DFT results

* InGaZnO4 in a low-density amorphous state at 5.24 g/cm³, O atom (bonded to 2 In and 2 Zn at 2.09 to 2.28 Å), melt-quench model no. 7, without defects: HSE06 on r2SCAN geometries (remark: such values missed their lab check; a learned potential made the glass) C_Q (e²qQ/h) of ¹⁷O -2.44 MHz